DFT results

DFT-r2SCAN run on Sr3AsBr3 [Pm-3m] finished: ΔEf = -2.19 eV per atom
DFT-HSE06 run on ZnCuPtSc [F-43m] finished: ΔEf = -0.72 eV per atom
DFT-HSE06 run on NbLuO4 [F-43m] finished: ΔEf = -3.07 eV per atom
PET-MAD-S 1.6 (machine-learned potential) run on Ga2CdZn3P2N8 [P1] finished: ΔEf = -0.53 eV per atom
SevenNet-0 (machine-learned potential) run on SnZn4SiO8 [I-4] finished: ΔEf = -1.72 eV per atom
DFT-PBEsol run on HgZnC4N4Se3S [P1] finished: ΔEf = 0.22 eV per atom
DFT-r2SCAN run on Al3In4P6As [R3m] finished: ΔEf = -0.50 eV per atom
DFT-PBEsol run on Mg2LaHgP3 [P63/mmc] finished: ΔEf = -0.74 eV per atom
DFT-PBEsol run on YIn2Sc3N6 [Amm2] finished: ΔEf = -1.22 eV per atom
AM05 run on AlRuIrTa [R3m] (remark: doubtful: it includes the strain energy of another functional's geometry) finished: ΔEf = -0.62 eV per atom
PET-OMat-S (machine-learned potential) run on Sm2ZnGa [P4/mmm] finished: ΔEf = -0.46 eV per atom
DFT-r2SCAN run on Ga2AlCo4Ge [Pmmm] finished: ΔEf = -0.23 eV per atom
DFT-HSE06 run on Sr3CaSO3 [Amm2] (remark: doubtful: it includes the strain energy of another functional's geometry) finished: ΔEf = -2.55 eV per atom
PET-OMat-S (machine-learned potential) run on PtAuMoTa [Pmmm] finished: ΔEf = -0.20 eV per atom
DFT (LDA) run on ReAlSi [I4mm] finished: ΔEf = -0.52 eV per atom
mBEEF run on InZrLa2O [P4/mmm] finished: ΔEf = -1.39 eV per atom
SevenNet-0 (machine-learned potential) run on L12 AlCu3 [Pm-3m] finished: ΔEf = -0.19 eV per atom [experimental value: AlCu3 (phase not stated): formation enthalpy -16.8 kcal/mol (298 K)]
DFT-HSE06 run on AlIn2NAs2 [P3m1] finished: ΔEf = -0.24 eV per atom
DFT-PBEsol run on Al4N2PAs [Cm] finished: ΔEf = -0.59 eV per atom
r²SCAN+SOC run on PtV4 [R-3m] finished: ΔEf = -0.33 eV per atom
rVV10 run on Ac3H3I2ClBr3 [Cm] finished: ΔEf = -1.78 eV per atom
DFT-PBEsol run on TlNa2PO4 [I-42m] finished: ΔEf = -1.97 eV per atom
DFT-HSE06 run on TaV2N3 [R32] (remark: doubtful: it includes the strain energy of another functional's geometry) finished: ΔEf = -1.29 eV per atom
MS0 run on PbIrScMg [F-43m] finished: ΔEf = -0.34 eV per atom